DFT (PBEsol) predicts that a neutral Mn vacancy in Mn2FeGa [Fm-3m] (32-atom cell) has a density of states within about 0.4 eV of the Fermi level of 1.087 states/eV per atom, a spin polarisation near the Fermi level of 27.86 %, a net spin moment of the cell of 50.31 μB and a largest spin moment on one atom of 2.540 μB.